Simulation summary

At the r2SCAN+SOC level, HfSi₂ (C2/c, no. 15) shows a density of electronic states g(E) within roughly 0.4 eV on either side of the Fermi level of 0.243 states/eV per atom.
According to rVV10, indium-site lead in InAgLaMg (F-43m, no. 216) (1 out of 8) has a density of electronic states g(E) within roughly 0.4 eV on either side of the Fermi level of 0.440 states/eV per atom.
At the DFT-r2SCAN level, Nb7Rh6 (R-3m) shows a density of electronic states g(E) within roughly 0.4 eV on either side of the Fermi level of 0.856 states/eV per atom.
According to DFT-PBEsol, barium-site lanthanum in Mg₂Ba (P6₃/mmc, no. 194) (1 out of 12) has a density of electronic states g(E) within roughly 0.4 eV on either side of the Fermi level of 0.874 states/eV per atom.
According to DFT (LDA), a neutral nickel vacancy (site 2 of 3) in Ni₃PdN (C2/m, no. 12) (30-atom host supercell) has a density of electronic states g(E) within roughly 0.4 eV on either side of the Fermi level of 1.225 states/eV per atom.
According to DFT-PBEsol, a neutral Si-on-Zn antisite (site 3 of 3) in Sr2Zn4GeSi3 (P-4m2) (30-atom cell) has a density of electronic states g(E) within roughly 0.4 eV on either side of the Fermi level of 0.217 states/eV per atom.
According to r2SCAN+SOC, Sn substituting for Ga in BaAu2GaGe (Cmme) (1 in 6) has a density of electronic states g(E) within roughly 0.4 eV on either side of the Fermi level of 0.449 states/eV per atom.
According to DFT (LDA), As substituting for Ge in ScGe (Cmcm) (7.14% As) has a density of electronic states g(E) within roughly 0.4 eV on either side of the Fermi level of 0.512 states/eV per atom.
At the DFT-r2SCAN level, Ru substituting for Fe in FeCo4 (P-3m1) (16.7% Ru) shows a density of electronic states g(E) within roughly 0.4 eV on either side of the Fermi level of 0.752 states/eV per atom, a spin polarization near the Fermi level of -58.16 % and a maximum local spin moment of 2.809 Bohr magnetons.
According to DFT-r2SCAN, Sc₅Sb₄Te (I4/m, no. 87) has a density of electronic states g(E) within roughly 0.4 eV on either side of the Fermi level of 0.302 states/eV per atom.
At the DFT-r2SCAN level, a neutral molybdenum vacancy (site 5 of 7) in Mo₁₃W₂ (P-1, no. 2) (30-atom host supercell) shows a density of electronic states g(E) within roughly 0.4 eV on either side of the Fermi level of 0.602 states/eV per atom.
According to DFT-r2SCAN, strontium-site barium (site 2 of 2) in Fe₂ScSr₃O₉ (P-3m1, no. 164) (1 out of 9) has a density of electronic states g(E) within roughly 0.4 eV on either side of the Fermi level of 0.154 states/eV per atom, a total spin moment per cell of 21 Bohr magnetons and a maximum local spin moment of 3.030 Bohr magnetons.
According to DFT-PBEsol, Sn₄ZnCu₃Sr₂ (C222, no. 21) has a density of electronic states g(E) within roughly 0.4 eV on either side of the Fermi level of 0.348 states/eV per atom.
At the DFT-HSE06 level, platinum-site iridium (4-fold site) in Pt₃FeY₂Ge₄ (P-4m2, no. 115) (1 out of 12) shows a density of electronic states g(E) within roughly 0.4 eV on either side of the Fermi level of 0.332 states/eV per atom.
At the SG4 level, TiHf₃C₂N₂ (C2/m, no. 12) shows a density of electronic states g(E) within roughly 0.4 eV on either side of the Fermi level of 0.267 states/eV per atom.
According to PBEsol+SOC, I substituting for Cl in a sheet of OsO2Cl2 (1 in 8) (remark: doubtful) has a density of electronic states g(E) within roughly 0.4 eV on either side of the Fermi level of 0.664 states/eV per atom, a total spin moment per cell of 0.000 Bohr magnetons and a maximum local spin moment of 0.000 Bohr magnetons.
According to DFT-HSE06, Co₃ZrSi₂ (P6/mmm, no. 191) has a density of electronic states g(E) within roughly 0.4 eV on either side of the Fermi level of 0.322 states/eV per atom.
According to DFT-HSE06, silicon-site indium in Hf₂Si (I4/mcm, no. 140) (1 out of 8) has a density of electronic states g(E) within roughly 0.4 eV on either side of the Fermi level of 0.351 states/eV per atom.
At the DFT-PBEsol level, Nb substituting for V in Sc2VNi9 (P4/mmm) (1 in 4) shows a density of electronic states g(E) within roughly 0.4 eV on either side of the Fermi level of 0.710 states/eV per atom.
According to HISS, selenium-site arsenic (site 2 of 5) in Sn₄TaSe₁₀ (P-3m1, no. 164) (1 out of 30) has a density of electronic states g(E) within roughly 0.4 eV on either side of the Fermi level of 0.190 states/eV per atom.
According to BEEF-vdW, CsCl-type RuV has a density of electronic states g(E) within roughly 0.4 eV on either side of the Fermi level of 1.707 states/eV per atom.
At the DFT-PBEsol level, indium-site lead (7-fold site) in In₃Au₅ (Cmcm, no. 63) (1 out of 12) shows a density of electronic states g(E) within roughly 0.4 eV on either side of the Fermi level of 0.325 states/eV per atom.
According to DFT-HSE06, gold-site platinum in Zn₂Cu₅Au (Pbam, no. 55) (1 out of 4) has a density of electronic states g(E) within roughly 0.4 eV on either side of the Fermi level of 0.219 states/eV per atom.
According to BEEF-vdW, ZnAg₂Ni₁₀Sb₃ (Pmm2, no. 25) (far configuration) has a density of electronic states g(E) within roughly 0.4 eV on either side of the Fermi level of 0.721 states/eV per atom.
At the DFT (LDA) level, La₆Ge₃I₅ (P-1, no. 2) shows a density of electronic states g(E) within roughly 0.4 eV on either side of the Fermi level of 0.257 states/eV per atom.
At the DFT (LDA) level, neutral niobium on the scandium site in NbSc₂B₆ (P6/mmm, no. 191) (27-atom host supercell) shows a density of electronic states g(E) within roughly 0.4 eV on either side of the Fermi level of 0.121 states/eV per atom.
At the r2SCAN+rVV10 level, Ni4CuAl3 (P4/mmm) shows a density of electronic states g(E) within roughly 0.4 eV on either side of the Fermi level of 0.462 states/eV per atom.
At the r2SCAN+SOC level, NiCo₃Si₈ (P4/mmm, no. 123) shows a density of electronic states g(E) within roughly 0.4 eV on either side of the Fermi level of 0.262 states/eV per atom.
At the mBEEF level, Al substituting for B (6-fold site) in IrB3 (P63/mmc) (1 in 54) shows a density of electronic states g(E) within roughly 0.4 eV on either side of the Fermi level of 0.398 states/eV per atom.
At the HSEsol level, a neutral C vacancy (site 1 of 4) in SnSi5C4Ge2 (Pmm2) (48-atom cell) shows a density of electronic states g(E) within roughly 0.4 eV on either side of the Fermi level of 0.066 states/eV per atom.
According to r2SCAN+rVV10, Mo₂TiWTe₈ (P1, no. 1) has a density of electronic states g(E) within roughly 0.4 eV on either side of the Fermi level of 0.445 states/eV per atom.
According to r2SCAN+D3(BJ)+SOC, a neutral W vacancy (site 2 of 2) in W4Mo3 (C2/m) (28-atom cell) has a density of electronic states g(E) within roughly 0.4 eV on either side of the Fermi level of 0.519 states/eV per atom.